Simulation summary

- Ge-Ge bond scission of the Ge model cluster GeH(GeH3)2-GeH3 by F⁻ in the presence of NH4⁺ in water, with 3 extra waters treated explicitly, 1 mol L⁻¹ preassembled etchant, direct pathway involving no adduct: ωB97M-V/SMD//B3LYP-D4 (remark: this method missed its lab check; no saddle was found, so a constrained structure stands in for it) electronic energy of the first transition state relative to the separated reactants (Ge-F forms and Ge-Ge breaks) 93.5 kJ/mol
- reaction of the Ga2O3 model cluster Ga(OH)2(H2O)-OGa(OH)2(H2O) with HF2⁻ and NH4⁺ in water that breaks the Ga–O bond, 1 M pre-complexed etchant, +3 explicit H2O, new metal-ligand bond forms first: ωB97M-V/SMD//B3LYP-D4 (remark: this method missed its lab check; includes the metal's uptake of water; the metal may hold too few waters; forms with a further bridge, which can be much lower, were left out) electronic energy change from the separated reactants to the first transition state (forming the Ga-F bond) -100.1 kJ/mol, electronic energy of intermediate I1 (bond retained, non-aqua ligand newly attached to the metal) measured from the separated-reactant limit -127.3 kJ/mol, SCF energy of TS2 relative to the separated reactants, Ga-F bond making with H transfer -93.6 kJ/mol
- splitting of the silicon model compound SiH2(SiH3)-SiH3 at the Si-Si bond by the OH⁻ anion in water, 1 extra explicit H2O, etchant concentration 1 mol/L, stepwise via adduct: ωB97M-V/SMD//B3LYP-D4 (remark: this method missed its lab check; the vibrations don't confirm a saddle; with so few waters the separated reactants lie too high, so the etchant seems too reactive) electronic energy change from the separated reactants to the first transition state (forming the Si-O bond) -17.2 kJ/mol
- aqueous-phase Si–N bond cleavage by H2O in the silicon nitride model cluster SiF3-N(SiH3)2, microsolvated with 1 extra H2O, in neat H2O, associative (via adduct): ωB97M-V/SMD//B3LYP-D4 (remark: this method missed its lab check; the vibrations don't confirm a saddle) electronic energy change from the separated reactants to the first transition state (forming the Si-O bond) -18.1 kJ/mol
- aqueous-phase hydrolysis of the Si-N linkage by water in the SiF3-NHBH2 cluster representing SiBN, pure water, 3 explicit water molecules added, via the associative pathway: ωB97M-V/SMD//B3LYP-D4 (remark: this method missed its lab check; no saddle was found, so a constrained structure stands in for it) electronic energy change from the separated reactants to the first transition state (forming the Si-O bond) -24.7 kJ/mol
- aqueous oxidation of the Si-Si bond of SiF3-SiH2PH2 (a cluster model of phosphorus-doped silicon) by HO2⁻, 3 extra explicit H2O, [etchant] = 1 M, multistep oxidation pathway: ωB97M-V/SMD//B3LYP-D4 (remark: this method missed its lab check; no saddle was found, so a constrained structure stands in for it) electronic energy change from the separated reactants to the first transition state (forming the Si-O bond) -27.8 kJ/mol
- Si nitride Si-N scission by H3PO4 (SiF3-NHSi(OH)3 cluster, aqueous phase), plus 3 explicit H2O, etchant conc. 1 M, proceeding associatively: ωB97M-V/SMD//B3LYP-D4 (remark: this method missed its lab check; the vibrations don't confirm a saddle) electronic energy change from the separated reactants to the first transition state (forming the Si-O bond) -48.6 kJ/mol
- attack of aqueous F⁻, accompanied by NH4⁺, on SiGe (modeled by the GeH2(OH)-SiH3 cluster) with rupture of the Ge–Si bond, associative reaction path, 1 M etchant as a preformed complex, 3 added explicit waters: ωB97M-V/SMD//B3LYP-D4 (remark: this method missed its lab check; no saddle was found, so a constrained structure stands in for it) electronic energy change from the separated reactants to the first transition state (forming the Ge-F bond) -11.1 kJ/mol, ΔE(TS2, Ge–Si cleavage) relative to separated reactants 85.1 kJ/mol